Computed values

Calculations on Cu4HfZn (#216) with LDA yield a volume of 12.7 Å³/atom. With r2SCAN, we obtain for ordered MgSe0.8Te0.2 (#160) a lowest optical phonon at the zone centre (negative if imaginary) of 31.81 cm⁻¹. Calculations on Cu4GeSe6Si (#8) with LDA (remark: doubtful: it includes the strain energy of another functional's geometry) yield an energy of formation of -0.24 eV/atom. With r2SCAN, we obtain for AgKO2Tl2 (#8) a lowest optical phonon at the zone centre (negative if imaginary) of 38.51 cm⁻¹, a mean electronic relative permittivity of 6.929 and a long-wavelength refractive index (mean over directions) of 2.632. With MACE-MPA-0 (machine-learned potential), we obtain for GeO8Sb2Sr (#12) a bulk modulus of 50 GPa. Calculations on Ca2ScAg3 (P4/mmm) with GAM yield a volume of 25.5 Å³/atom. With PBEsol, we obtain for Al3BaMg (#119) (under uniaxial strain of -1% in the [100] direction) (remark: without LO-TO splitting) a top optical phonon of 322 cm-1. Calculations on S4SnZn3 (#123) with r2SCAN yield a volume of 18.3 Å³/atom. With PET-OMat-S (machine-learned potential), we obtain for Li2P2Zr (#164) a lowest optical phonon at the zone centre (negative if imaginary) of 145.4 cm⁻¹. With r2SCAN, we obtain for Ba2O6SeZn (#225) (-1.2% (001) biaxial strain) a volume of 12.6 Å³/atom. Calculations on CrB-type yttrium monosilicide (#63) (under uniaxial strain of -4.5% in the [010] direction, other dimensions fixed) with CHGNet 0.3.0 (machine-learned potential) yield a lowest optical phonon at the zone centre (negative if imaginary) of 79.23 cm⁻¹. Calculations on Ge2NbV2Zr (#99) with HSEsol yield a density of states within about 0.2 eV of the Fermi level of 0.284 states/eV per atom. Calculations on AuMoZr2 (#225) (+2% (001) biaxial strain) with MS-PBEl yield a volume of 19.3 Å³/atom. With r2SCAN+D3(BJ)-ATM, we obtain for La2MgO6Ti (#12) an energy of formation of -3.61 eV/atom. Calculations on AlNbRh2 (#123) with OFR2 yield a calculated band gap of 0.00 eV. With PBEsol+DMFT, we obtain for Co3Ge4La2Mn (#21) a largest lasting moment of a d shell in the paramagnet of 2.894 μB and a largest instantaneous moment of a d shell of 3.221 μB. Calculations on BrILa2O2 (#99) with PET-OMat-S+D3(BJ) (machine-learned potential) yield a mean lattice thermal conductivity at 300 K of 4.002 W/(m K), a lattice thermal conductivity across the c axis at 300 K of 5.515 W/(m K), a lattice thermal conductivity along the c axis at 300 K of 0.977 W/(m K) and a mean lattice thermal conductivity at 300 K with a single isotope of each element of 4.016 W/(m K). With HSE06, we obtain for NNiTi3 (#63) (remark: without LO-TO splitting) a top optical phonon of 586 cm-1. Calculations on AuBiGe (#156) with PBEsol yield an elastic constant C44 of 20.77 GPa. With HSE12, we obtain for K2NiF4-type rubidium tetrafluoromanganate(II) (remark: not the ground state) a largest spin moment on one atom of 4.473 μB. With r2SCAN+SOC, we obtain for AgCoIrNi (#25) (under uniaxial strain of -1% in the [010] direction) a net moment of 0.89 μB/atom. With HSE06, we obtain for C5Si2TiW2 (#160) an energy of formation of 0.22 eV/atom. With LAK, we obtain for AgAuCuPSe4 (I-4) (remark: doubtful: it includes the strain energy of another functional's geometry) an energy of formation of -0.13 eV/atom. With r2SCAN, we obtain for ordered Ga0.25Al0.75N (#160) (P = 4 GPa) a lattice constant a of 3.093 Å, a lattice constant c of 30.32 Å, a density of 4.098 g/cm³, a mean distance to the nearest neighbour of 1.883 Å, a shortest distance from Al to its first shell of neighbours of 1.869 Å and a longest distance from Al to its first shell of neighbours of 1.890 Å.